DFT results

crystal, symmetry, theory, result
CoGaF6, "R-3, #148", HSE06, net moment 0.50 μB/atom
Lu4Ir2AgAuC2, "I4/mmm, #139", r²SCAN, lattice constant a 6.857 Å; lattice constant c 7.673 Å; density 13.01 g/cm³; mean distance to the nearest neighbour 2.355 Å; shortest distance from Ag to its first shell of neighbours 3.091 Å; longest distance from Ag to its first shell of neighbours 3.428 Å